{"formula": "monoclinic AgZn2AlSeS3", "sg": "#8", "xc": "PET-MAD-S 1.6 (machine-learned potential)", "formation energy [eV per atom]": -0.92}
{"formula": "triclinic Na2LiInBrCl5", "sg": "#1", "xc": "r2SCAN", "formation energy [eV per atom]": -1.77}
{"formula": "TiMoS3Te", "sg": "P3m1", "xc": "rVV10", "formation energy [eV per atom]": -0.91}
{"formula": "orthorhombic BaTiMnSb2O", "sg": "#47", "xc": "PBEsol", "formation energy [eV per atom]": -1.13}